amorphous In-Ga-Zn oxide (In:Ga:Zn = 1:3:2), Ga atom (bonded to 4 O; 2.98 Å from the defect) at an O vacancy holding two H (charge 0; as two H on metals; the missing O was bonded to 2 In and 1 Ga; nearest metals In at 1.8 Å, Ga at 1.8 Å, In at 2.3 Å, Ga at 3.1 Å and Ga at 3.2 Å) / DFT (r2SCAN) (remark: such values missed their lab check; a learned potential made the glass) / ⁷¹Ga C_Q 14.4 MHz / EFG asymmetry parameter η 0.87
amorphous InGaZnO_x (In/Ga/Zn molar ratio 4/2/3), Ga atom (bonded to 4 O at 1.82 to 1.90 Å), defect-free, quenched sample 4 / LAK on r2SCAN geometries (remark: such values missed their lab check; a learned potential made the glass) / ⁷¹Ga C_Q 17.1 MHz
low-density amorphous InGaZnO4 (5.53 g/cm³), Ga atom (bonded to 4 O at 1.76 to 1.93 Å), defect-free, quenched sample 7 / DFT (r2SCAN) (remark: such values missed their lab check; a learned potential made the glass) / ⁷¹Ga C_Q -27.1 MHz / EFG asymmetry parameter η 0.34
amorphous InGaZnO_x (In/Ga/Zn molar ratio 3/1/1), Ga atom (bonded to 4 O at 1.79 to 1.87 Å), defect-free, quenched sample 4 / LAK on r2SCAN geometries (remark: such values missed their lab check; a learned potential made the glass) / ⁷¹Ga C_Q -17.9 MHz
amorphous GaZnO_x (Ga/Zn = 5/1), Ga atom (neighbours O at 1.78, 1.84 and 1.85 Å; H at 1.61 Å; nearest metal Ga at 2.80 Å; 1.61 Å from the defect) at an O vacancy holding two H (charge 0; as two H on metals; the missing O was bonded to 3 Ga; nearest metals Ga at 1.6 Å, Ga at 2.0 Å, Ga at 2.1 Å, Ga at 3.5 Å and Ga at 3.5 Å) / DFT (r2SCAN) (remark: such values missed their lab check; a learned potential made the glass) / ⁷¹Ga C_Q -18.6 MHz / EFG asymmetry parameter η 0.34
amorphous InGaZnO_x (In/Ga/Zn molar ratio 1/2/1), Ga atom (bonded to 4 O; 3.18 Å from the defect) (the higher in coupling of 2 such) at interstitial H (charge +1; as a hydroxyl; nearest metals Zn at 2.5 Å, Zn at 2.5 Å, Zn at 2.5 Å, Ga at 3.2 Å and Ga at 3.2 Å) / HSE06 on r2SCAN geometries (remark: such values missed their lab check; a learned potential made the glass) / ⁷¹Ga C_Q 14.4 MHz
amorphous In-Ga oxide (In:Ga = 1:1), Ga atom (neighbours O at 1.82, 1.89, 1.98 and 2.05 Å; H at 1.66 Å; nearest metal Ga at 2.98 Å; 1.66 Å from the defect) at an O vacancy holding one H (charge +1; as H on metal; the missing O was bonded to 3 In and 1 Ga; nearest metals Ga at 1.9 Å, In at 2.2 Å, In at 2.5 Å, In at 2.8 Å and In at 3.2 Å) / DFT (r2SCAN) (remark: such values missed their lab check; a learned potential made the glass) / ⁷¹Ga C_Q -15.4 MHz / EFG asymmetry parameter η 0.45
amorphous GaZnO_x (Ga/Zn = 2/1), Ga atom (bonded to 5 O; 3.84 Å from the defect) at an O vacancy holding two H (charge +2; as one H on metal and a hydroxyl; the missing O was bonded to 3 Ga; nearest metals Ga at 1.6 Å, Ga at 2.0 Å, Ga at 2.3 Å, Zn at 3.1 Å and Ga at 3.2 Å) / HSE06 on r2SCAN geometries (remark: such values missed their lab check; a learned potential made the glass) / ⁷¹Ga C_Q -19.7 MHz